DFT results

At the r2SCAN+rVV10//rev-vdW-DF2 level, the reaction cyclo[CCHCHCHCH]* → cyclo[CCCHCHCH]* + H* on Al-terminated Al3Ta(110) (remark: not checked against measurements) shows a ΔE_rxn (species adsorbed separately) of 0.51 eV.